GaZnRhNi [Pmmm, orthorhombic] was studied in r²SCAN, where its mean Bader charge (Ni) equals -0.20 e, its mean Bader charge (Rh) equals -0.68 e, its mean Bader charge (Zn) equals 0.39 e and its mean Bader charge (Ga) equals 0.48 e.
CeKRbCl6 [P-31c, trigonal] was studied in r2SCAN+rVV10, where its mean Bader charge (Rb) equals 0.89 e, its mean Bader charge (K) equals 0.87 e, its mean Bader charge (Ce) equals 2.22 e and its mean Bader charge (Cl) equals -0.66 e.
C8H21NO3Se [P-1, triclinic] was studied in r2SCAN+rVV10, where its mean Bader charge (C) equals 0.10 e, its mean Bader charge (H) equals 0.08 e, its mean Bader charge (O) equals -1.15 e, its mean Bader charge (N) equals -0.99 e and its mean Bader charge (Se) equals 1.96 e.
OsScSr2O6 [P21/c, monoclinic] was studied in r²SCAN, where its mean Bader charge (Sr) equals 1.63 e, its mean Bader charge (Sc) equals 2.08 e, its mean Bader charge (Os) equals 2.34 e and its mean Bader charge (O) equals -1.28 e.
Within r²SCAN, Al4GaSc5 [P4/mmm, tetragonal] is found to have a mean Bader charge (Sc) of 1.30 e, a mean Bader charge (Ga) of -1.42 e and a mean Bader charge (Al) of -1.27 e.
Within r²SCAN, In12ScCa3 [P4/mmm, tetragonal] is found to have a mean Bader charge (Ca) of 1.29 e, a mean Bader charge (Sc) of 1.38 e and a mean Bader charge (In) of -0.44 e.
EuCs3F7 [Cm, monoclinic] was studied in r²SCAN, where its mean Bader charge (Cs) equals 0.93 e, its mean Bader charge (Eu) equals 2.45 e and its mean Bader charge (F) equals -0.75 e.
Within r²SCAN, Ga3Pt9B4 [P-62c, hexagonal] is found to have a mean Bader charge (Pt) of -0.46 e, a mean Bader charge (Ga) of 0.90 e and a mean Bader charge (B) of 0.35 e.